Calculated properties

formula; space group; system; functional; remark; ionization potential (IP) [eV]; measured
scheelite-type ScVO4; I41/a; (101) surface, 4.4 Å film; hybrid DFT (HSE06); -; 8.36; -
Cd2Zn3S3Se2; R3m; (11-20) surface, 6.0 Å film; DFT-PBEsol; -; 5.82; -
FrCrSe2; -; slab cut parallel to the (11-20) plane, about 8 Å thick (on the ordered crystal's own axes); DFT (r2SCAN); -; 3.17; -
Hf3PtS8; -; neutral sulfur vacancy defect (site 2 of 4) in a sheet, 36-atom cell; HISS; -; 6.74; -
orthorhombic ordered Cd0.2Zn0.8Se0.2Te0.8; #44; (100)-oriented surface, 6.4 Å film; r²SCAN+D3(BJ); -; 5.53; -
orthorhombic ordered Mg0.2Hg0.4Zn0.4Te; #44; (100)-oriented surface, 8.9 Å film; DFT (r2SCAN); -; 5.29; -
Mg2AgGaSe4; I-42m; (100) surface, 14.9 Å film; DFT-PBEsol; -; 5.91; -
CsGaBiH; P3m1; (11-20) surface, 11.3 Å film; MGGAC; -; 3.98; -
beta-CuI; #164; two-dimensional crystal, 3 layers; rVV10; -; 4.91; CuI (F-43m): ionisation energy 6 eV (photoemission threshold)
cubic PtBiSe; #198; (001)-oriented surface, 6.4 Å film; DFT (r2SCAN); -; 4.67; -
triclinic CuCo2As2O8; #2; (001)-oriented surface, 18.7 Å film; HISS; -; 8.98; -
Hg2SSe; I-42d; (110) surface, 12.7 Å film; HISS; -; 6.19; -
monoclinic CuSnBiSe3; #11; (001)-oriented surface, 8.8 Å film; DFT (r2SCAN); -; 4.66; -
monoclinic ZnSeF; #5; (100)-oriented surface, 13.6 Å film; DFT-PBEsol; -; 5.77; -
orthorhombic CaPtP; #26; (110)-oriented surface, 11.5 Å film; DFT (r2SCAN); -; 3.52; -
monoclinic BeP2; #14; (100)-oriented surface, 7.9 Å film; r²SCAN+D3(BJ)-ATM; -; 5.25; -
NbS2H; -; sheet; DFT (r2SCAN); -; 6.94; -
MoBiO4; Pnc2; (010) surface, 8.1 Å film; optB86b-vdW; -; 4.52; -
monoclinic Sb2SSeI2; #6; two-dimensional crystal, 1 layer; HISS+SOC; doubtful; 6.37; -
orthorhombic Li2SrAsH; #63; (100)-oriented surface, 6.3 Å film; hybrid DFT (HSE06); -; 4.24; -
Zn2HfO4; Pbam; (010) surface, 4.8 Å film; DFT (LDA); -; 6.23; -
rhombohedral CdIn4Sb4S; #160; (11-20)-oriented surface, 9.1 Å film; DFT-PBEsol; -; 4.77; -
orthorhombic BaSrCdAs2; #36; (010)-oriented surface, 8.7 Å film; DFT-PBEsol; -; 2.73; -
VNICl3; P-1; sheet, 1 layer; DFT (LDA); -; 6.75; -